Computed values

A Hf atom (in Cl2Hf; bonded to 2 Cl, and to 3 Ta of the surface) of reacted HfCl4 (split into Cl2Hf (on Ta) and 2 × Cl (on Ta)) on bare θ-TaN(0001), ending in Ta (θ = 1.12 nm⁻²) was studied in PBEsol ΔSCF on r²SCAN+rVV10 geometries (remark: its lab check passed, but had no case like this; the surface is metastable, as it has a lower form; its calibration, in a metal, may not carry over; other products may be lower; less sure for a transition metal in a compound), where its core-level Hf 4f7/2 binding energy (from the Fermi level, calibrated to one measured line) equals 14.75 eV. In_Si in free-standing monolayer WSi₂N₄ was studied in r²SCAN+rVV10, where its most stable charge with Fermi level in mid gap equals -1 e. atomic H adsorbed on Si-terminated NbSi2(10-12) precovered with 7.8 CH3O per nm² (1.53 nm² cell) was studied in optB88-vdW//rev-vdW-DF2 (remark: the same calculation in rev-vdW-DF2 missed its lab check on clean surfaces; the surface itself rearranges), where its formation energy (against H2(g)) equals -0.11 eV and its change in adsorption energy from the clean surface (positive if weaker) equals 0.31 eV. A Ga atom (bonded to 4 O at 1.81 to 1.86 Å) in a-InGaZnO (In:Ga:Zn = 2:1:2) (defect-free quenched configuration #5) was studied in HSE06 on r²SCAN geometries (remark: such values missed their lab check; a learned potential made the glass), where its quadrupole coupling C_Q of ⁷¹Ga equals -11.7 MHz.